Computed values

r2SCAN on r2SCAN+rVV10 geometries gives a surface Ti atom (bonded to 4 O, and to 2 N of the adsorbate; 1.4 Å below the adsorbate-free surface's top heavy atom) beside the adsorbed product of the step OH* + N2H4 → NHNH2* + H2O on hydroxylated anatase TiO2(001), with 4.7 terminal OH per nm² (coverage 0.78 per nm²) (remark: the real surface's full reconstruction is left out; the product may have lower forms) a ground-state Bader charge of Ti of 2.19 e and a Bader atomic charge q(Ti) in the core-hole final state, hole charge counted of 1.98 e.